First-principles data

- ordered MgGeTe₀.₇₅S₀.₂₅Se (#1): PET-OMat-S (machine-learned potential) ΔHf -0.59 eV/atom
- ordered Hf₁.₅Ti₀.₅CTe (#164): SevenNet-l3i5 (machine-learned potential) volume per atom 17.3 Å³/atom
- ordered Sc₀.₇₅Al₀.₂₅N (#10), +1.5% biaxial strain in the (100) plane, other dimensions held: PET-OMAD-S (machine-learned potential) strain-induced change in total energy 7.320 meV atom⁻¹, average in-plane stress (tensile positive) 7.182 GPa
- MgYCu2 (P63/mmc): r2SCAN meta-GGA ΔHf -0.21 eV/atom
- AuCu₂S₂ (#139): rev-vdW-DF2 density of states within about 0.2 eV of the Fermi energy 0.202 states/eV per atom
- Zn₃Pb₅S₈ (#6): TM (remark: doubtful: it includes the strain energy of another functional's geometry) ΔHf -0.51 eV/atom
- B₃AlNP₃ (#38): DFT (PBEsol) G_Hill 125.1 GPa, Young's modulus (Voigt–Reuss–Hill average) 298.6 GPa, Poisson's ratio from the Hill-averaged bulk and shear moduli 0.194, HV (empirical estimate) 18.89 GPa, longitudinal sound speed in the polycrystalline material 10.55 km/s
- ZrBr₂Cl (#38): N12 calculated bandgap energy 0.29 eV
- Ag₂HgGeO₄ (#5): DFT (PBEsol) density of states within about 0.4 eV of the Fermi energy 0.231 states/eV per atom, energy relative to the Fmm2 ordering -23.75 meV atom⁻¹
- ordered Mg₀.₂Zn₀.₈S₀.₂Se₀.₈ (#160): vdW-DF2 (remark: doubtful: it includes the strain energy of another functional's geometry) ΔHf -0.87 eV/atom
- HfSiTe (#129), on the lattice of HfSiSe: PET-MAD-S 1.6 (machine-learned potential) K0 140 GPa
- Pt₂RhCoAl₄ (#65): DFT (PBEsol) density of states within about 0.2 eV of the Fermi energy 0.317 states/eV per atom, G_Hill 94.39 GPa, Young's modulus (Voigt–Reuss–Hill average) 245.2 GPa, Poisson's ratio from the Hill-averaged bulk and shear moduli 0.299, longitudinal sound speed in the polycrystalline material 5.654 km/s, polycrystalline transverse sound velocity 3.028 km/s